Calculated properties

| Compound | Symmetry | Case | Theory | Result |
|---|---|---|---|---|
| orthorhombic Li₃CoC₄ | #71 | - | PBEsol+DMFT | maximum long-time d-shell magnetic moment in the paramagnetic phase 0.339 Bohr magnetons; instantaneous d-shell moment (maximum over sites) 1.362 Bohr magnetons; quasiparticle mass enhancement 1.688 |
| monoclinic Al₂SeSCl₂ | #6 | ε_[010] = -1.2%, uniaxial | TASK | computed energy band gap 5.1 eV |